Simulation summary

Task: estimate the HSE06-D3(BJ)//r2SCAN+rVV10 result for the reaction O-H* + Ru(EtCp)2 → O-Ru(EtCp)* + EtCpH (Ru(EtCp)2 = bis(ethylcyclopentadienyl)ruthenium) at a full inhibitor layer of (dimethylamino)trimethylsilane (bound by SiMe3(NMe2) + H* → SiC3H9* + C2H7N; 2.8 per nm²) on OH-terminated amorphous SiO₂ (4.1 OH nm⁻²) (1.45 nm² cell) (remark: not checked against measurements; a higher saddle may lie on the way; an unconfirmed saddle; one patch of a glass that a learned potential made; the slab has a lower form).
Answer: ETS relative to the separated reactants 3.78 eV and surface reaction barrier starting from the adsorbed state 4.47 eV

Task: estimate the HSE06-D3(BJ)//r2SCAN+rVV10 result for the reaction N-H* + MoO2Cl2 → N-MoO2Cl* + HCl at a full inhibitor layer of methanesulfonic acid (bound by MeSO3H + NH2* → CH3SO3* + NH3; 3.4 per nm²), less one molecule per cell, on amorphous Si₃N₄ with 4.3×10¹⁴ cm⁻² NH₂ and 4.3×10¹⁴ cm⁻² NH (1.16 nm² cell) (remark: not checked against measurements; its edge-sharing tetrahedra may be unusually reactive; one patch of a glass that a learned potential made; the slab has a lower form).
Answer: ETS relative to the separated reactants 0.36 eV, surface reaction barrier starting from the adsorbed state 1.57 eV, ΔE_rxn (separated reactants → adsorbed products) -0.37 eV and reaction energy from the separated reactants to the separated products 0.00 eV

Q: What does rev-vdW-DF2//r2SCAN+rVV10 give for the reaction Ru(tmm)(CO)3 → Ru(tmm)(CO)2* + CO* (Ru(tmm)(CO)3 = tricarbonyl(trimethylenemethane)ruthenium) at a full inhibitor layer of CF3COOH (bound by CF3COOH → C2O2F3* + ½ H2; 6.1 per nm²), less one molecule per cell, on clean Cu(111) surface (1.48 nm² cell) (remark: not checked against measurements; a surface atom is drawn up, over an unknown barrier; an unconfirmed saddle; the inhibitors move aside, over an unknown barrier)?
A: The ETS relative to the separated reactants is 1.70 eV, the surface reaction barrier starting from the adsorbed state is 2.23 eV and the transition-state energy difference between the inhibited and uninhibited surfaces (inhibited − uninhibited, each at its best site) is 1.76 eV.

Q: What does r2SCAN+rVV10 give for the reaction RuCpEt(CO)2 → C9H9O2Ru* + H* (by C-H scission; RuCpEt(CO)2 = dicarbonyl(cyclopentadienyl)(ethyl)ruthenium) at a full inhibitor layer of butanethiol (bound by BuSH → C4H9S* + ½ H2; 5.7 per nm²) on bare Ru(0001) (1.57 nm² cell) (remark: not checked against measurements; from a constrained structure, not a true saddle; the inhibitors move aside, over an unknown barrier)?
A: The ETS relative to the separated reactants is 4.73 eV, the surface reaction barrier starting from the adsorbed state is 5.14 eV and the transition-state energy difference between the inhibited and uninhibited surfaces (inhibited − uninhibited, each at its best site) is 7.77 eV.